compound & symmetry & system & method & remark & result \\
\hline
MgAl & R$\bar{3}$m & - & AM05 & - & electronic density of states near the Fermi level (within about 0.4 eV) 0.416 states/eV per atom \\
InHgO & Cmme & - & PBE & - & electronic density of states near the Fermi level (within about 0.4 eV) 0.423 states/eV per atom \\
β-Ag2Te & P21/c & +1.6% biaxial strain in the (010) plane & r²SCAN & doubtful & electronic density of states near the Fermi level (within about 0.4 eV) 0.043 states/eV per atom \\
HfZr$_5$N$_6$ & P$\bar{6}$m2 & - & LDA & - & electronic density of states near the Fermi level (within about 0.4 eV) 0.277 states/eV per atom \\
Ti3TaSi8 & C222 & - & LDA & - & electronic density of states near the Fermi level (within about 0.4 eV) 0.272 states/eV per atom \\
Nb$_2$TiVO$_8$ & Cm & +0.75% uniaxial strain parallel to [010] & PBEsol & doubtful: the average over energy may be far from the value at the Fermi level itself, and can even change the other way & electronic density of states near the Fermi level (within about 0.4 eV) 0.403 states/eV per atom; spin polarization around the Fermi energy 62.71 % \\
MnRuCo$_2$Pt$_2$Ni$_2$ & P4/mmm & -2.4% isotropic strain within the (001) plane & PBE & - & electronic density of states near the Fermi level (within about 0.4 eV) 1.112 states/eV per atom; spin polarization around the Fermi energy -4.82 %; max. atomic spin moment m$_s$ 3.332 μ_B; energy difference ΔE with respect to the unstrained lattice 13.25 meV/atom; direction-averaged in-plane stress σ$_{ip}$ (positive for tension) -7.316 GPa \\
ordered ZrSe$_{1.2}$Te$_{0.8}$ & P3m1 & - & r²SCAN & - & electronic density of states near the Fermi level (within about 0.4 eV) 0.190 states/eV per atom \\
ReVMo2S8 & Pmm2 & -1.2% (010) biaxial strain & LDA & - & electronic density of states near the Fermi level (within about 0.4 eV) 0.388 states/eV per atom \\
TaSSe & P2/m & - & LDA & - & electronic density of states near the Fermi level (within about 0.4 eV) 0.455 states/eV per atom \\
NbW$_3$S$_7$Se & Pm & +1.5% strain along the [010] axis, no transverse cell relaxation & GFN1-xTB (tight binding) & - & electronic density of states near the Fermi level (within about 0.4 eV) 0.329 states/eV per atom; energy difference ΔE with respect to the unstrained lattice 2.109 meV/atom; σ$_{uniaxial}$ (tensile > 0) 2.431 GPa \\
Fe$_2$PtPd & P4/mmm & AFM stacking of FM (100) layers & PBE & - & electronic density of states near the Fermi level (within about 0.4 eV) 1.026 states/eV per atom; max. atomic spin moment m$_s$ 2.955 μ_B; total energy with respect to the ferromagnetically initialised solution 64.43 meV per Fe atom \\
Be$_{12}$Hf & I4/mmm & - & PBE & - & electronic density of states near the Fermi level (within about 0.4 eV) 0.192 states/eV per atom \\
Nb$_2$W$_2$SSe$_7$ & Pm & +1% isotropic strain within the (001) plane & PBE+D3(BJ) & - & electronic density of states near the Fermi level (within about 0.4 eV) 0.444 states/eV per atom; energy difference ΔE with respect to the unstrained lattice 2.393 meV/atom; direction-averaged in-plane stress σ$_{ip}$ (positive for tension) 2.010 GPa \\
AuBS$_2$ & Pmc2$_1$ & - & rev-vdW-DF2 & - & electronic density of states near the Fermi level (within about 0.4 eV) 0.172 states/eV per atom \\
B6NP2As3 & P3m1 & - & PBEsol & - & electronic density of states near the Fermi level (within about 0.4 eV) 0.040 states/eV per atom \\